r²SCAN+rVV10 run on borophosphosilicate glass (BPSG) with 3 B and 2 P atoms per 14 Si atoms (Si28B6P4O75 cell), reaction P-O + H2 → P-H + H-O of one molecule with one P-O bond, at one 1.56 Å bond picked for a low transition state, with the attacked P bonded to 4 O, and the leaving O to 1 P and 1 Si at an angle of 152° to the bond, in the product (remark: the glass is a bond-switching model; other bonds change too) finished: Bader charge on the attacked P atom = 3.51 e, Bader effective charge of the departing O atom = -1.48 e, net atomic charge of the molecule's attacking H from Bader analysis = -0.46 e, Bader charge on the transferred H atom = 0.67 e
r²SCAN+rVV10 run on phosphosilicate glass with one P to eight Si (modelled as Si32P4O74), reaction P-O + H2 → P-H + H-O of one molecule with one P-O bond, at one 1.58 Å bond picked for a low transition state, with the attacked P bonded to 4 O, and the leaving O to 1 P and 1 Si at an angle of 143° to the bond, in the product (remark: the glass is a bond-switching model) finished: Bader charge on the attacked P atom = 3.50 e, Bader effective charge of the departing O atom = -1.48 e, net atomic charge of the molecule's attacking H from Bader analysis = -0.50 e, Bader charge on the transferred H atom = 0.68 e